| Formula | Space group | Case | Theory | Remark | Result |
|---|---|---|---|---|---|
| V2CuGe | Ama2, orthorhombic | - | r²SCAN-L | doubtful | density of states within about 0.2 eV of the Fermi level 0.882 states/eV per atom |
| Ti2MoNi | P4/mmm | on the lattice of Ti2MoPd | MS1 | - | computed band gap 0.00 eV |
| ZrPtS4 | P2/m | +1% uniaxial strain along [001], other dimensions held | optB88-vdW | - | mean electron effective mass 0.44 m_e |
| SrMoCO2 | P4/mmm, tetragonal | - | DFT-PBEsol | doubtful | density of states within about 0.2 eV of the Fermi level 0.472 states/eV per atom |